Calculations on Mg4IrCuSn2 in P-6m2, #187 with PET-OMAD-S (machine-learned potential) yield a modulus of rigidity (Hill average) of 29.09 GPa, an isotropic Young's modulus in the Voigt–Reuss–Hill (VRH) scheme of 77.45 GPa, an elastic tensor component C11 of 137.7 GPa, an elastic tensor component C12 of 100.2 GPa, an elastic tensor component C13 of 26.67 GPa and an elastic tensor component C33 of 124.7 GPa.
Calculations on SrPd2In in P63/mmc, #194 (+1% axial strain in the [11-20] direction) with r²SCAN+SOC yield an atomic volume of 23.8 Å3/atom.
Calculations on SrF2 in Pnnm with GGA-PBEsol yield a ρ of 3.621 g/cm3, a mean nearest-neighbour distance of 2.400 Å, an a-axis length of 5.405 Å, a b of 5.545 Å, a lattice parameter c of 3.844 Å and a mean distance between the strontium site and the 6 closest atoms of 2.414 Å. In the lab, SrF2 (Fm-3m) shows a density of 4.24 g/cm³ (theoretical full density).
Calculations on HfW2O8 in P-3m1, #164 ((0001) biaxial strain, ε = -0.8%) with HSE06+D3 yield a calculated VBM–CBM gap of 5.24 eV.
With optB86b-vdW, we obtain for Hg3MgS4 in P-43m an effective mass of electrons of 0.06 m₀.
Calculations on B1 AlN ((001) biaxial strain, ε = +1%) with HSE06+BSE yield a n at 589 nm including e–h interaction of 2.400. As measured, unstrained AlN (P63mc) has a refractive index of 2.15 (infrared).
With PET-OMat-S (machine-learned potential), we obtain for ZnNi2AuN in P4/mmm an elastic tensor component C44 of 35.84 GPa, a Poisson's ratio (Voigt–Reuss–Hill average) of 0.360, a longitudinal wave speed cL in a polycrystal of 4.615 km/s, a speed of sound (shear waves, polycrystal) of 2.158 km/s and a Debye temperature derived from elastic moduli of 316.0 K.
Calculations on Bi2Br4ICl in Cm, #8 with LDA yield an atomic volume of 33.8 Å3/atom.
With r²SCAN, we obtain for Sc5AlN6 in Pmmm (remark: doubtful) an effective mass of electrons of 0.29 m₀.
With HSE, we obtain for ZnAl3 in C2/m, #12 a calculated VBM–CBM gap of 0.00 eV.
Calculations on Nb6PtAu in Pm-3, #200 with r²SCAN yield an E_form of -0.30 eV per atom.
With MACE-MPA-0 (machine-learned potential), we obtain for RbKNaP in F-43m, #216 an E_form of -0.18 eV per atom.